tetragonal Pt2NiSn in #139; r2SCAN; number of electrons in occupied 5d states per Pt atom: 9.1; DOS-weighted average of E − E_F over occupied Pt 5d states: -3.76 eV; number of electrons in occupied 3d states per Ni atom: 8.9; DOS-weighted average of E − E_F over occupied Ni 3d states: -1.22 eV; number of electrons in occupied 5s states per Sn atom: 1.4; DOS-weighted average of E − E_F over occupied Sn 5s states: -8.94 eV